Calculated properties

- CSi [F$\bar{4}$3m, no. 216], Nb dopant on the Si sublattice at the C-core Lomer dislocation (pure edge), Burgers vector 1/2⟨110⟩, line along ⟨110⟩, glide plane (001), core structure: 5/7 ring, one defect per 12.3 Å of line: r2SCAN (remark: not checked against measurements; the crystal between the cell's cores is strongly sheared) transition level above the bulk valence band (+1/0, at the core) 1.14 eV
- GaP [F-43m], Ga vacancy at the Ga core of the Lomer edge dislocation, Burgers vector 1/2⟨110⟩, line along ⟨110⟩, glide plane (001), core structure: 5/7 ring, one defect per 15.4 Å of line: r2SCAN (remark: not checked against measurements; the crystal between the cell's cores is strongly sheared; a neighbour fills the vacancy at the core or in the bulk) transition level above the bulk valence band (+3/+1, in the bulk) 0.11 eV, transition level above the bulk valence band (+1/-2, in the bulk) 0.65 eV, transition level above the bulk valence band (-2/-3, in the bulk) 0.90 eV
- InP [F$\bar{4}$3m, no. 216], C substituting for In at the In core of a 30° Shockley partial, Burgers vector 1/6⟨112⟩, line along ⟨110⟩, glide plane (111), core structure: glide set, with its core atoms paired along the line, one defect per 16.7 Å of line: r2SCAN (remark: not checked against measurements) transition level above the bulk valence band (+1/0, in the bulk) 0.73 eV